DFT results

Compound  System  Theory  Remark  Result
Q³ α-cristobalite SiO$_{2}$(101) surface (4.9 SiOH nm⁻²)  band of the Si-O stretch of OH bonded to Si (mixed with the bend of OH bonded to Si; motion of the slab's own bonds; one mode per cell) at the reacting site before the step O-Hf(OMe)3* + H2S → O-Hf(OMe)2(SH)* + MeOH (earlier: Hf(OMe)4 monomer binds at O-H and loses OMe as MeOH), cell area 1.6 nm²  DFT (PBEsol)  not checked against measurements  per-cell infrared absorption intensity for light polarized normal to the surface 3.2 km/mol
clean p(2×2)-reconstructed Si(100) surface with asymmetric dimers  band of the N-C stretch of CH2 bonded to C and N (mixed with the C-C stretch of CH3 bonded to C; the lower in wavenumber of 2 such; 2 modes per cell) at the reacting site after the step Hf(NEtMe)4 → Hf(NEtMe)3* + NEtMe*, cell area 1.2 nm²  r2SCAN+rVV10  not checked against measurements; the product may have lower forms  per-cell infrared absorption intensity for light polarized normal to the surface 6.1 km/mol
β-Si$_{3}$N$_{4}$(0001) covered with NH$_{2}$ (6.0 nm⁻²) and NH (6.0 nm⁻²)  band of the N-H stretch of hydrogen-bonded NH2 bonded to Si (the lower in wavenumber of 2 such; one mode per cell) at the reacting site after the step N-Hf(NH2)(NMe2)2* + NH3 → N-Hf(NH2)2(NMe2)* + HNMe2 (earlier: Hf(NMe2)4 binds at N-H and loses NMe2 as HNMe2, then NH3 replaces the grafted group's NMe2 with NH2, releasing HNMe2), cell area 1.5 nm²  r2SCAN+rVV10  not checked against measurements; the product may have lower forms  per-cell infrared absorption intensity for light polarized normal to the surface 55 km/mol
amorphous InGaZnO4 with 6.9 OH per nm²  band of the antisymmetric Si-H stretch of SiH2 bonded to two O (one mode per cell) at the reacting site after the step O-SiH2(NEt2)* + H2O → O-SiH2(OH)* + HNEt2 (earlier: SiH2(NEt2)2 binds at O-H and loses NEt2 as HNEt2), 1.2 nm² cell  rev-vdW-DF2  not checked against measurements; one small patch, and a learned potential made the glass; the product may have lower forms  per-cell infrared absorption intensity for light polarized normal to the surface 57 km/mol
otherwise H-covered Si0.5Ge0.5(001)-2×1  band of the symmetric Ge-H stretch of GeH3 bonded to Si (2 modes per cell) at the reacting site after the step Ge2H6(g) → GeH3* + GeH3* (at the two atoms of one dimer (bare Si and bare Si)), 2.5 nm² cell  rev-vdW-DF2  not checked against measurements; the product may have lower forms  per-cell infrared absorption intensity for light polarized normal to the surface 55 km/mol
TiN(111), with a full layer of O in the places of the next N, and H on one O in three  band of the skeletal bend at Ti bonded to three N and three O (mixed with the motion of the slab's own bonds; 4 modes per cell), 0.9 nm² cell  DFT (PBEsol)  not checked against measurements; an idealized termination; less sure, as it couples to atoms that were held  per-cell infrared absorption intensity for light polarized normal to the surface 0.0 km/mol
hydroxylated α-Al2O3(0001), with 15.3 bridging OH per nm²  band of the torsion of CH3 bonded to Si (mixed with the skeletal bend at OH bonded to two Al; 3 modes per cell) at the reacting site before the step O-SiMe3* + ZnEt2 → O-ZnEt* + SiMe3Et (earlier: SiMe3(NMe2) binds at O-H and loses NMe2 as HNMe2), 1.4 nm² cell  DFT (PBEsol)  not checked against measurements; less sure, as it couples to atoms that were held; rough, from few k-points  in-plane infrared intensity I$_{x}$ + I$_{y}$ per cell 23 km/mol
clean Ru(0001)  band of the antisymmetric C-H stretch of CH3 bonded to C (4 modes per cell) at the reacting site after the step ZnEt* → Zn* + Et* (earlier: ZnEt2 dissociates at its bond to Et), cell area 1.0 nm²  DFT (PBEsol)  not checked against measurements; the product may have lower forms  per-cell infrared absorption intensity for light polarized normal to the surface 5.5 km/mol
(10-10) face of AlN whose topmost Al atoms each carry one NH$_{2}$ and whose topmost N atoms each carry one H  band of the bend of NH bonded to three Al (the lower in wavenumber of 2 such; one mode per cell) at the reacting site before the step N-H* + MoO2Cl2 → N-MoO2Cl* + HCl, cell area 0.9 nm²  rev-vdW-DF2  not checked against measurements  per-cell infrared absorption intensity for light polarized normal to the surface 0.6 km/mol
hydroxylated monoclinic HfO2(001), with 7.6 bridging OH per nm²  band of the Hf-O stretch of O bonded to two Hf (mixed with the antisymmetric Hf-O stretch of O bonded to three Hf; skeletal bend at Hf bonded to Cl and four O; one mode per cell) at the reacting site after the step O-H* + (O)2HfCl2* → (O)3HfCl* + HCl (earlier: HfCl4 binds at O-H and loses Cl as HCl, then the grafted group loses Cl as HCl to another O-H; one surface proton had also moved), 1.1 nm² cell  r2SCAN+rVV10  not checked against measurements; the product may have lower forms; less sure, as it couples to atoms that were held  per-cell infrared absorption intensity for light polarized normal to the surface 6.3 km/mol
fully OH-covered Si-face 4H-SiC(0001) surface (one OH on each surface Si)  band of the bend of OH bonded to Si (5 modes per cell) at the reacting site after the step O-H* + MoO2Cl2 → O-MoO2Cl* + HCl, cell area 1.0 nm²  r2SCAN+rVV10  not checked against measurements; an idealized termination; the product may have lower forms  per-cell infrared absorption intensity for light polarized normal to the surface 140 km/mol